Calculated properties

compound; symmetry; theory; net magnetic moment μ [Bohr magnetons per atom]
Lu3Zn3Ge2SbO14; P321; HSE06; 0.0